* carbon (Fd-3m, No. 227), point defect Li(C), defect charge +1, spin moment 2 μ_B, off-site Li configuration: DFT (PBEsol) (remark: from a small supercell, whose images affect the defect strongly; rough, as a distortion around the defect is nearly unstable) stretching force constant between Li and C (the 3 nearest C among the neighbors of Li and of its starting site) 14.2 eV/Å², stretching force constant between Li and C (the 4th nearest C among the neighbors of Li and of its starting site) 1.7 eV/Å²